{"compound": "the aqueous cleavage of the Ti-N bond of Ti(OH)3-NHTi(OH)3 (a cluster model of the oxidised surface of a nitride of Ti) by acetic acid", "system": "3 further explicit waters, etchant at 1 mol/L, a path on which the metal first binds the new group", "method": "ωB97M-V/SMD//B3LYP-D4", "remark": "this method missed its lab check; includes the metal's uptake of water; the metal may hold too few waters; forms with a further bridge, which can be much lower, were left out", "Gibbs energy change ΔG for forming the prereaction complex from the separated reactants at 25 °C [kJ/mol]": -42.7, "G_rel of the 1st TS (forming Ti–O bond, 25 °C, zero at separated reactants) [kJ/mol]": -17.1, "free energy at 25 °C of the intermediate with the bond unbroken and a new non-aqua ligand on the metal centre, relative to the isolated reactants [kJ/mol]": -47.2, "ΔG_PC relative to isolated reactants (T = 25 °C) [kJ/mol]": -99.9}
{"compound": "gas-phase dissociative ionization e⁻ + WHEt5 → WEt5⁺ + H + 2 e⁻", "method": "PBE0-D3(BJ)//ωB97X-D3(BJ)", "remark": "not checked against measurements", "thermodynamic threshold energy at 0 K [eV]": 7.96}
{"compound": "a single Au adatom on monolayer WSe2 under 3% of biaxial tension", "method": "HSE06//r²SCAN+rVV10", "remark": "the same calculation in r2SCAN+rVV10 missed its lab check on barriers", "minimum activation energy for surface diffusion by hopping [eV]": 0.007}
{"compound": "Si–O bond cleavage in Si(OH)2F-OSiH3 (a cluster model of SiO2) by H3PO4 in aqueous solution", "system": "6 additional explicit water molecules, 1 M etchant, associative pathway, not the lowest path found", "method": "ωB97M-V/C-PCM//B3LYP-D4", "remark": "this method missed its lab check", "largest free energy barrier at 25 °C measured from the reactants or any preceding minimum [kJ/mol]": 77.9}
{"compound": "amorphous In-Zn mixed oxide with a molar In-to-Zn ratio of 5:1", "system": "In atom (neighbours O at 2.10, 2.18, 2.23, 2.27 and 2.37 Å; H at 1.74 Å; nearest metal Zn at 3.14 Å; 1.74 Å from the defect) at interstitial H (charge -1; as H on metal; nearest metals In at 1.7 Å, In at 1.8 Å, In at 2.7 Å, Zn at 3.4 Å and Zn at 3.6 Å)", "method": "HSE06 on r²SCAN geometries", "remark": "such values missed their lab check, which had only other elements; a learned potential made the glass; usually not the lowest form at this charge", "nuclear quadrupole interaction constant C_Q(¹¹⁵In) [MHz]": -327, "η_Q": 0.64}
{"compound": "RuAl", "space_group": "Pm-3m", "system": "adsorbed atomic Cl on the (110) surface, unreconstructed, with the step along [1-11], on the vicinal (5 4 -1) surface with terraces 10.9 Å wide, one Cl per 10.3 Å of step, with Cl in the terrace's middle, bonded to 2 Al of the terrace and 1 Ru of the terrace", "method": "DFT (PBEsol)", "remark": "not checked against measurements; on a coarse k-mesh; may be a saddle", "energy relative to the most stable mid-terrace site [eV]": 0.26}
{"compound": "amorphous Ga-Zn mixed oxide with a molar Ga-to-Zn ratio of 5:1", "system": "Zn atom (bonded to 4 O; 2.65 Å from the defect) at an O vacancy holding one H (charge -1; as H on metal; the missing O was bonded to 3 Ga; nearest metals Ga at 1.9 Å, Ga at 2.0 Å, Ga at 2.5 Å, Ga at 2.9 Å and Zn at 3.0 Å)", "method": "HSE06 on r²SCAN geometries", "remark": "such values missed their lab check; a learned potential made the glass; metals trap two of the electrons; includes a lasting rearrangement of the glass", "⁶⁷Zn NMR quadrupolar coupling parameter C_Q [MHz]": -19.8}
{"compound": "the aqueous cleavage of the Si-Ge bond of SiH(GeH3)2-GeH3 (a cluster model of SiGe) by NH2O⁻", "system": "3 further explicit waters, etchant at 1 mol/L, associative path", "method": "ωB97M-V/C-PCM//B3LYP-D4", "remark": "this method missed its lab check", "Gibbs energy change ΔG for forming the prereaction complex from the separated reactants at 25 °C [kJ/mol]": 40.6, "relative Gibbs energy of intermediate 1 (adduct, 25 °C, separated reactants = 0) [kJ/mol]": -5.2, "relative Gibbs energy ΔG of INT2 (bond cleaved, incoming group bound to the central atom, 25 °C, separated reactants as zero) [kJ/mol]": 7.2, "Gibbs free energy change at 25 °C from the isolated reactants to the third transition state (transfer of hydrogen) [kJ/mol]": 51.3, "ΔG_PC relative to isolated reactants (T = 25 °C) [kJ/mol]": -53.6}